V5Fe (space group P4/mmm), on the lattice of Ta5Fe
functional: r²SCAN
remark: doubtful
mean distance to the nearest neighbour: 2.790 Å
mean distance from the V site to its first shell of neighbours: 2.963 Å

RuAsTe (space group P2₁/c, monoclinic), shear strain of +1.8% between the [100] and [010] directions
functional: HSE06
mean distance to the nearest neighbour: 2.491 Å
shortest distance from Te to its first shell of neighbours: 2.633 Å
longest distance from Te to its first shell of neighbours: 2.686 Å

In3Ga3As4Bi2 (space group P3m1), on the lattice of In3Ga3As4Sb2
functional: r²SCAN
mean distance to the nearest neighbour: 2.563 Å
mean distance from the Bi site to its 4 nearest neighbours: 2.736 Å

AlFe₄VSi₂ (space group R3̄m, rhombohedral), -2.25% (101̄0) biaxial strain, out-of-plane dimension fixed
functional: HSE06
mean distance to the nearest neighbour: 2.328 Å
shortest distance from V to its first shell of neighbours: 2.314 Å
longest distance from V to its first shell of neighbours: 2.370 Å

CdBe₃Te₄ (space group P4̄3m, cubic), lattice fixed to that of Be₃ZnTe₄
functional: HSE06
mean distance to the nearest neighbour: 2.469 Å
mean distance from the Cd site to its 4 nearest neighbours: 2.688 Å

AgGaSSe (space group I212121), on the lattice of AgInSSe
functional: r²SCAN
mean distance to the nearest neighbour: 2.487 Å
mean distance from the Ga site to its 4 nearest neighbours: 2.437 Å

InAl4P3As2 (space group I-4m2), on the lattice of InGa4P3As2
functional: r²SCAN
mean distance to the nearest neighbour: 2.418 Å
mean distance from the Al site to its 4 nearest neighbours: 2.401 Å

SnSi₅ (space group Cmc2₁, orthorhombic), lattice fixed to that of GeSi₅
functional: r²SCAN
mean distance to the nearest neighbour: 2.327 Å
mean distance from the Sn site to its 4 nearest neighbours: 2.514 Å

In₂Sb₂SeSTe₄ (space group P2/m, monoclinic), lattice fixed to that of Bi₂Sb₂SeSTe₄
functional: r2SCAN+D3(BJ)
mean distance to the nearest neighbour: 2.925 Å
mean distance from the In site to its 6 nearest neighbours: 2.955 Å

Al₂PAs (space group Pmc2₁, orthorhombic), +1.5% [100] uniaxial strain, lateral dimensions fixed
functional: r²SCAN
mean distance to the nearest neighbour: 2.403 Å
shortest distance from P to its first shell of neighbours: 2.378 Å
longest distance from P to its first shell of neighbours: 2.399 Å

Ga₇P₅As₂ (space group R3m, rhombohedral), lattice fixed to that of Al₇P₅As₂
functional: r²SCAN
mean distance to the nearest neighbour: 2.383 Å
mean distance from the Ga site to its 4 nearest neighbours: 2.397 Å

TlCs₄Cl₅ (space group I4, tetragonal), +2.4% [100] uniaxial strain, lateral dimensions fixed
functional: r²SCAN
mean distance to the nearest neighbour: 3.312 Å
shortest distance from Tl to its first shell of neighbours: 2.985 Å
longest distance from Tl to its first shell of neighbours: 3.360 Å

Sc₂GeS (space group R3̄m, rhombohedral), lattice fixed to that of Sc₂SiS
functional: r²SCAN
mean distance to the nearest neighbour: 2.682 Å
mean distance from the Ge site to its 6 nearest neighbours: 2.682 Å

Pb₃O₄ (red lead) (space group Pbam, orthorhombic), +4.5% [010] uniaxial strain, lateral dimensions fixed
functional: r²SCAN
mean distance to the nearest neighbour: 2.240 Å
shortest distance from O to its first shell of neighbours: 2.188 Å
longest distance from O to its first shell of neighbours: 2.580 Å

Al₅Pt₄Rh (space group P4/mmm, tetragonal), lattice fixed to that of RhNi₄Al₅
functional: r²SCAN
mean distance to the nearest neighbour: 2.495 Å
mean distance from the Pt site to its 8 nearest neighbours: 2.512 Å

ZnSr₂Se₂F₂ (space group P4̄m2, tetragonal), lattice fixed to that of Sr₂ZnTe₂F₂
functional: HSE06
mean distance to the nearest neighbour: 2.585 Å
mean distance from the Se site to its 2 nearest neighbours: 2.619 Å